Calculated properties

| Formula | Symmetry | System | Method | Remark | Result |
|---|---|---|---|---|---|
| HfO<sub>2</sub> (hafnium oxide) | Pca2<sub>1</sub>, orthorhombic | Sr<sub>Hf</sub>–Y<sub>Hf</sub> pair | HSE | the host may rearrange around Sr_Hf–Y_Hf(+2); the host may rearrange around Sr_Hf(+2); the host may rearrange around Y_Hf(+1) | binding energy for Fermi level at the host's own trapped hole's level (energy released on pairing) 0.12 eV |
| monoclinic ZrO2 | P21/c | Ga on Zr's site next to Mg on Zr's site | HSE | - | binding energy for E<sub>F</sub> at midgap (energy released on pairing) -0.16 eV; binding energy for E<sub>F</sub> at the CBM (energy released on pairing) -0.16 eV |
| wurtzite AlN | P63mc | Be on Al's site next to Si on Al's site | HSE | - | binding energy for (Be<sub>Al</sub>-Si<sub>Al</sub>) (q = +1) from Be<sub>Al</sub> (q = 0) + Si<sub>Al</sub> (q = +1) (energy released on pairing) 0.08 eV; binding energy for (Be<sub>Al</sub>-Si<sub>Al</sub>) (q = 0) from Be<sub>Al</sub> (q = -1) + Si<sub>Al</sub> (q = +1) (energy released on pairing) 0.63 eV |
| 4H-silicon carbide | - | P<sub>Si</sub>–Ti<sub>Si</sub> pair | r²SCAN | - | binding energy for (P<sub>Si</sub>-Ti<sub>Si</sub>) (q = +1) from P<sub>Si</sub> (q = +1) + Ti<sub>Si</sub> (q = 0) (energy released on pairing) 0.03 eV; binding energy for (P<sub>Si</sub>-Ti<sub>Si</sub>) (q = 0) from P<sub>Si</sub> (q = +1) + Ti<sub>Si</sub> (q = -1) (energy released on pairing) 0.58 eV |
| zinc-blende GaAs | F-43m | S on As's site next to S on As's site | HSE | - | binding energy for (S<sub>As</sub>-S<sub>As</sub>) (q = +2) from S<sub>As</sub> (q = +1) + S<sub>As</sub> (q = +1) (energy released on pairing) -0.28 eV |
| HfSiO<sub>4</sub> (hafnium silicate) | I4<sub>1</sub>/amd, tetragonal | P<sub>Si</sub>–V<sub>Hf</sub> pair | r²SCAN | P_Si–v_Hf can rearrange into a lower defect | binding energy for (P<sub>Si</sub>-V<sub>Hf</sub>) (q = -1) from P<sub>Si</sub> (q = +1) + V<sub>Hf</sub> (q = -2) (energy released on pairing) 1.20 eV |
| diamond cubic Si | Fd-3m | C on Si's site next to interstitial Ni | HSE | - | binding energy for E<sub>F</sub> at the VBM (energy released on pairing) 0.12 eV; binding energy for E<sub>F</sub> at midgap (energy released on pairing) 0.12 eV; binding energy for E<sub>F</sub> at the CBM (energy released on pairing) 0.12 eV; binding energy for neutral pair from neutral constituents (energy released on pairing) 0.12 eV |
| HfZrO<sub>4</sub> (HZO) | Pc, monoclinic | La<sub>Hf</sub>–Y<sub>Zr</sub> pair, an ordered alloy | PBE0 | the host may rearrange around La_Hf–Y_Zr(+1); the host may rearrange around La_Hf(+1) | binding energy for (La<sub>Hf</sub>-Y<sub>Zr</sub>) (q = +1) from La<sub>Hf</sub> (q = +1) + Y<sub>Zr</sub> (q = 0) (energy released on pairing) 0.71 eV |